DFT results

Crystal & Space group & System & experiment & Method & Remark & Result \\
\hline
B3 AlP & - & uniaxial strain ε = +2.4% along [111] & unstrained AlP (F-43m): zone-centre TO phonon = 54.6 meV (300 K) & r2SCAN & without LO-TO splitting & top zone-centre optical mode 435 cm-1 \\
CsPbTlCl₆ & P312 & +2% isotropic strain within the (11-20) plane & - & HSE06 & - & calculated minimum direct band gap 3.144 eV \\
VPd₂ & Immm & uniaxial strain ε = -2.4% along [001] & - & HSE06 & - & average DOS within approximately ±0.2 eV of the Fermi level 0.621 states/eV per atom; Fermi velocity averaged over the Fermi surface 5.433 10⁵ m/s; strain energy E_s 4.168 meV per atom; uniaxial stress σ (positive in tension) -4.260 GPa \\
Co₄Hf₃Ga & Im-3m & - & - & PBEsol+DMFT & - & max. long-lived d moment (PM state) 0.377 μ_B; highest instantaneous on-site magnetic moment of the d electrons 1.461 μ_B; mass enhancement factor 1.596 \\